* α-cristobalite SiO2(101) with 4.9 single silanols per nm², band of the Mo-O stretch of O bonded to Mo and Si (mixed with the Si-O stretch of O bonded to Mo and Si; one mode per cell) at the reacting site before the step O-MoCl4* + H2S → O-MoCl3(SH)* + HCl (earlier: MoCl5 binds at O-H and loses Cl as HCl), 1.6 nm² cell: GGA-PBEsol ⟨d⟩ of the stretching bonds 1.792 Å